Computed values

W4Se3STe4 (space group Pm) / rVV10 / formation energy -0.2 eV atom⁻¹